DFT results

Within r²SCAN+rVV10, a Si atom (bonded to 3 H and N) of intact adsorbed SiH3(NEt2) on amorphous Al2O3 with 7.2 OH groups/nm² (adsorbed at an areal density of 0.90/nm²) (remark: one small patch, and a learned potential made the glass; the surface is metastable, as it has a lower form) is found to have a shortest Si–H bond length of 1.47 Å, a max. Si-H bond distance of 1.49 Å, a Si–N bond length of 1.80 Å and a height relative to the topmost heavy atom of the surface before adsorption of 0.3 Å.